DFT results

PET-MAD-S 1.6 (machine-learned potential) run on LiCuAl2Se4 in I-42m finished: compression modulus = 53 GPa
PET-OMAD-S (machine-learned potential) run on Sr3AuIn3Ge2 in P-62m finished: Voigt–Reuss–Hill shear modulus = 32.67 GPa, Young's modulus (Voigt–Reuss–Hill average) = 79.92 GPa, C11 = 82.28 GPa, C12 = 23.76 GPa, C13 = 33.29 GPa, C33 = 89.52 GPa
SG4 run on ZrIr5P in P4/mmm, Nb_Zr, site fraction 1/4 finished: D(E) averaged from about 0.4 eV below to about 0.4 eV above EF = 0.561 states/eV per atom
HSE03 run on YHf4Ru5 in P4/mmm, (110) slab, 4.6 Å thick finished: D(E) averaged from about 0.2 eV below to about 0.2 eV above EF = 0.738 states/eV per atom
HSE06 run on SbTe5 in P2/m finished: D(E) averaged from about 0.4 eV below to about 0.4 eV above EF = 0.367 states/eV per atom
HSE06 run on Zr2BN in Cmcm, (100) slab, 8.3 Å thick finished: calculated bandgap energy = 0.00 eV
r²SCAN run on NbW4Mo in P3m1, (11-20) slab, 4.5 Å thick finished: D(E) averaged from about 0.2 eV below to about 0.2 eV above EF = 1.089 states/eV per atom
HSE06+D3 run on BaBi2O4 in R-3m, nanosheet, layer count 1 finished: calculated minimum direct band gap = 4.327 eV
HISS+SOC run on HfSeHBr in R3m, nanosheet, layer count 1 finished: effective mass of electrons = 1.31 mₑ
rev-vdW-DF2 run on Ti4Nb3Pt2, (10-10) film, about 8 Å thick (on the ordered crystal's own axes), with Pd for the outermost Pt finished: D(E) averaged from about 0.2 eV below to about 0.2 eV above EF = 0.981 states/eV per atom
optPBE-vdW run on Co5Ag3 in Imm2, (100) slab, 6.6 Å thick (remark: doubtful: it includes the strain energy of another functional's geometry) finished: E_surf = 1.42 J m⁻²
PET-OMAD-S+D3(BJ) (machine-learned potential) run on Te2P2S in C2/m finished: V/N = 21.0 Å^3/atom
r2SCAN+SOC run on Hf3Al2 in P42/mnm, (100) slab, 3.7 Å thick finished: WF = 3.99 eV
BEEF-vdW run on Sc4IrCu2Zn in R-3m, neutral Zn vacancy, 32-atom cell finished: D(E) averaged from about 0.4 eV below to about 0.4 eV above EF = 0.768 states/eV per atom
HSE06 run on V3W6Cr2, (110) film, about 8 Å thick (on the ordered crystal's own axes), with Mo for the outermost Cr finished: calculated bandgap energy = 0.00 eV
r2SCAN+SOC run on GaGe2Bi in I-42d, (110) slab, 4.2 Å thick finished: D(E) averaged from about 0.2 eV below to about 0.2 eV above EF = 0.306 states/eV per atom